Simulation summary

Compound	Symmetry	System	Functional	Remark	Net spin moment of the cell [μB]
Ni3In	P63/mmc	As substituting for Ni, 1 in 18	r2SCAN	doubtful	0.000